{"formula": "Ir(111), with a quarter layer of O in fcc hollows (2×2)", "case": "Br atom (bonded to 3 Ir of the surface; Br-surface Ir 2.54 to 2.80 Å) of reacted SiBr4 (split into Br2Si (on Ir and O) and 2 × Br (on Ir)), coverage 0.98 per nm²", "xc": "r2SCAN on r2SCAN+rVV10 geometries", "remark": "other products may be lower", "ground-state Bader charge of Br [e]": -0.19, "final-state Bader charge of Br, including the core-hole charge [e]": 0.12, "extra electrons in the adsorbate's Bader volumes with the core hole relative to the ground state (overestimate of charge transfer)": 0.75}